Simulation summary

ωB97M-V/SMD//B3LYP-D4 predicts that the aqueous cleavage of the Ge-O bond of GeF3-OSi(OH)3 (a cluster model of a silicate of Ge) by HF with H3O⁺ (3 further explicit waters, etchant at 1 mol/L, its parts already together, associative path) (remark: this method missed its lab check; in ωB97M-V/SMD it lies below a neighboring minimum, so is no barrier from that side) has a ΔG(TS4) vs. separated reactants (H transfer, 25 °C) of -20.2 kJ/mol.

PBE0-D3(BJ) on r²SCAN+rVV10 geometries gives the reaction La-O + H2O → La-OH + H-O of one molecule with one La-O bond in amorphous-phase La2O3 (lowest found in a search over such bonds) (remark: the same calculation in r2SCAN+rVV10 missed its lab check on reaction energies; a learned potential made the glass; the search is unsure in glasses with a metal; the attacked bond doesn't fully break) an energy of the product minus that of the free molecule plus the empty glass of -2.18 eV.

r2SCAN predicts that vacancy-mediated tungsten diffusion in gold (Fm-3m) (on Au's site, paired with a vacancy of Au) has a Bader charge of W in the lowest-energy configuration of 1.20 e, a magnetic moment of W in the lowest-energy state of 1.57 μ_B, a defect relaxation volume in the ground state of -7.3 Å³ and a d_min(W-Au) in the lowest-energy configuration of 2.85 angstrom.

PBEsol on HSE06 geometries predicts that Pd on Hf's site in monoclinic HfO2 (P21/c) (charge -1, spin 1/2, about C1 symmetry, nucleus: Hf with 7 O at 1.99 to 2.30 Å, 3.92 Å from the atom with the most spin) (remark: hardly checked against measurements for such a metal; the isotropic part lacks core polarization) has a Hf-177 isotropic HFCC of 9.77 MHz and an axial part (A∥ − A_iso)/2 of the ¹⁷⁷Hf hyperfine tensor of 1.29 MHz.